Calculations on the Au_i defect in zircon (ZrSiO4) with r2SCAN (remark: the guest may have taken a host atom's site) yield a QTAIM charge of the Au atom with the defect in the -1 charge state of -0.60 e.